LaTaNi2Si2 (P-6m2) by r2SCAN → density 8.11 g/cm³, cohesive energy 5.81 eV/atom, states at Fermi level 0.381 per eV per atom
Pd<sub>4</sub>Au<sub>3</sub>Bi (I4/mmm, No. 139) by r2SCAN+rVV10 → density 15.19 g/cm³, energy above competing phases 13 meV/atom, cohesive energy 4.14 eV/atom, states at Fermi level 0.46 per eV per atom